Computed values

CsFeMo2O8 in P-3 by DFT (PBEsol) (remark: not the ground state) → largest local magnetic moment (spin contribution) 3.886 μ_B
Al3 As5 Ga3 P1 in P1, triclinic, neutral Al self-interstitial (Al<sub>i</sub>), vs. pure elements, 24 atoms/cell by DFT-LDA (remark: doubtful: it includes the strain energy of another functional's geometry) → defect formation enthalpy ΔH<sub>f</sub> 2.17 eV